Calculations on Ti2VAl in Fm-3m, No. 225 with DFT (r2SCAN) yield an average Bader volume of Ti of 12.9 Å^3, an average Bader volume of V of 17.6 Å^3 and an average Bader volume of Al of 20.6 Å^3.

Calculations on V3FeCo4 in Amm2, No. 38 with DFT (r2SCAN) yield an average Bader volume of V of 9.6 Å^3, an average Bader volume of Fe of 13.0 Å^3 and an average Bader volume of Co of 12.8 Å^3.

With DFT (r2SCAN), we obtain for CaPdAs2 in Cmcm, No. 63 an average Bader volume of Ca of 13.9 Å^3, an average Bader volume of Pd of 21.7 Å^3 and an average Bader volume of As of 24.4 Å^3.

Calculations on CaAgF3 in Pnma, No. 62 with DFT (r2SCAN) yield an average Bader volume of Ag of 19.7 Å^3, an average Bader volume of Ca of 11.4 Å^3 and an average Bader volume of F of 14.7 Å^3.

With DFT (r2SCAN), we obtain for Ca2Pd5Pt5 in Pmmm, No. 47 an average Bader volume of Ca of 13.5 Å^3, an average Bader volume of Pd of 17.4 Å^3 and an average Bader volume of Pt of 20.4 Å^3.

Calculations on Sc3O2Se2 in C2/m, No. 12 with DFT (r2SCAN) yield an average Bader volume of Sc of 10.1 Å^3, an average Bader volume of O of 14.4 Å^3 and an average Bader volume of Se of 30.4 Å^3.

Calculations on Pd8Al2Te in C2/m with DFT (r2SCAN) yield an average Bader volume of Pd of 17.7 Å^3, an average Bader volume of Al of 5.6 Å^3 and an average Bader volume of Te of 19.7 Å^3.

Calculations on C24H16F4N2O4 in P-1, No. 2 with r2SCAN+rVV10 yield an average Bader volume of C of 9.4 Å^3, an average Bader volume of H of 5.5 Å^3, an average Bader volume of O of 18.0 Å^3, an average Bader volume of N of 13.5 Å^3 and an average Bader volume of F of 15.1 Å^3.

Calculations on ordered CsI0.75Cl0.25 in Cmmm, No. 65 with r2SCAN+rVV10 yield an average Bader volume of Cs of 41.9 Å^3, an average Bader volume of I of 62.8 Å^3 and an average Bader volume of Cl of 43.5 Å^3.

With DFT (r2SCAN), we obtain for Sc6Sb5Se in C2/m, No. 12 an average Bader volume of Sc of 12.2 Å^3, an average Bader volume of Sb of 38.0 Å^3 and an average Bader volume of Se of 32.1 Å^3.

Calculations on SrAg2F6 in P21/m, No. 11 with DFT (r2SCAN) yield an average Bader volume of Ag of 15.8 Å^3, an average Bader volume of Sr of 16.2 Å^3 and an average Bader volume of F of 14.1 Å^3.

Calculations on Ca2Mg2In2N in I41/amd, No. 141 with DFT (r2SCAN) yield an average Bader volume of Ca of 14.0 Å^3, an average Bader volume of Mg of 8.1 Å^3, an average Bader volume of In of 42.4 Å^3 and an average Bader volume of N of 21.1 Å^3.

With DFT (r2SCAN), we obtain for LaY6Al2 in C2/m, No. 12 an average Bader volume of La of 30.0 Å^3, an average Bader volume of Y of 27.2 Å^3 and an average Bader volume of Al of 38.3 Å^3.

With DFT (r2SCAN), we obtain for Ba2PdH6 in Cmce an average Bader volume of Ba of 26.2 Å^3, an average Bader volume of Pd of 20.7 Å^3 and an average Bader volume of H of 9.4 Å^3.

With DFT (r2SCAN), we obtain for Ba2Au4AlGe3 in P-4m2, No. 115 an average Bader volume of Ba of 25.1 Å^3, an average Bader volume of Au of 26.7 Å^3, an average Bader volume of Al of 11.1 Å^3 and an average Bader volume of Ge of 19.4 Å^3.

Calculations on NiMnF6 in R-3, No. 148 with r2SCAN+U yield an average Bader volume of Ni of 8.6 Å^3, an average Bader volume of Mn of 6.2 Å^3 and an average Bader volume of F of 12.8 Å^3.

Calculations on YWFe11 in Imm2, No. 44 with DFT (r2SCAN) yield an average Bader volume of Y of 14.2 Å^3, an average Bader volume of W of 16.9 Å^3 and an average Bader volume of Fe of 13.0 Å^3.

Calculations on Hf3Se2 in I4/mmm, No. 139 with r2SCAN+rVV10 yield an average Bader volume of Hf of 17.9 Å^3 and an average Bader volume of Se of 25.9 Å^3.

With r2SCAN+rVV10, we obtain for C18H8B2N4O4 in P-1, No. 2 an average Bader volume of C of 9.8 Å^3, an average Bader volume of H of 6.5 Å^3, an average Bader volume of B of 5.4 Å^3, an average Bader volume of O of 16.5 Å^3 and an average Bader volume of N of 21.4 Å^3.

Calculations on NiVSe2 in P21/c with r2SCAN+rVV10 yield an average Bader volume of Ni of 11.6 Å^3, an average Bader volume of V of 10.1 Å^3 and an average Bader volume of Se of 25.6 Å^3.

With DFT (r2SCAN), we obtain for LaMg8Zn4 in I4/mmm, No. 139 an average Bader volume of La of 27.9 Å^3, an average Bader volume of Mg of 9.9 Å^3 and an average Bader volume of Zn of 37.0 Å^3.

With r2SCAN+U, we obtain for Y2MnCrO6 in P21/c, No. 14 an average Bader volume of Y of 11.9 Å^3, an average Bader volume of Mn of 7.6 Å^3, an average Bader volume of Cr of 7.5 Å^3 and an average Bader volume of O of 12.0 Å^3.

With r2SCAN+rVV10, we obtain for Er2Te5O13 in P-1 an average Bader volume of Er of 12.3 Å^3, an average Bader volume of Te of 17.5 Å^3 and an average Bader volume of O of 14.1 Å^3.

Calculations on CaY5N6 in C2/m, No. 12 with DFT (r2SCAN) yield an average Bader volume of Ca of 11.8 Å^3, an average Bader volume of Y of 13.1 Å^3 and an average Bader volume of N of 16.6 Å^3.

With r2SCAN+rVV10, we obtain for chalcopyrite CdSnSb2 an average Bader volume of Cd of 26.6 Å^3, an average Bader volume of Sn of 30.8 Å^3 and an average Bader volume of Sb of 40.1 Å^3.

With DFT (r2SCAN), we obtain for BaAg3Ga in Fmm2 an average Bader volume of Ba of 27.1 Å^3, an average Bader volume of Ag of 24.4 Å^3 and an average Bader volume of Ga of 20.2 Å^3.

Calculations on (NO)(IF5)(NO3) in P-1, No. 2 with r2SCAN+rVV10 yield an average Bader volume of N of 7.4 Å^3, an average Bader volume of I of 12.7 Å^3, an average Bader volume of O of 13.8 Å^3 and an average Bader volume of F of 14.7 Å^3.

With DFT (r2SCAN), we obtain for ScMgPd2Al2 in P-3m1, No. 164 an average Bader volume of Sc of 11.4 Å^3, an average Bader volume of Mg of 5.6 Å^3, an average Bader volume of Pd of 30.0 Å^3 and an average Bader volume of Al of 11.9 Å^3.

With r2SCAN+rVV10, we obtain for Cs4PbS3 in P21, No. 4 an average Bader volume of Cs of 39.9 Å^3, an average Bader volume of Pb of 36.0 Å^3 and an average Bader volume of S of 39.1 Å^3.

Calculations on V5CrAl2 in I4/mmm, No. 139 with DFT (r2SCAN) yield an average Bader volume of V of 12.8 Å^3, an average Bader volume of Cr of 14.2 Å^3 and an average Bader volume of Al of 15.4 Å^3.

With DFT (r2SCAN), we obtain for Ba2Pd2Ga in C2/c an average Bader volume of Ba of 27.7 Å^3, an average Bader volume of Pd of 26.5 Å^3 and an average Bader volume of Ga of 24.2 Å^3.

Calculations on C2H4N2O4 in P-1, No. 2 with r2SCAN+rVV10 yield an average Bader volume of C of 6.2 Å^3, an average Bader volume of H of 5.3 Å^3, an average Bader volume of O of 14.8 Å^3 and an average Bader volume of N of 8.8 Å^3.